Calculated properties

The (001) surface of Na2Cu2ZrS4 [C2/m] (6.5 Å film) was studied in HSE12s, where its electron affinity (EA) equals 2.3 eV.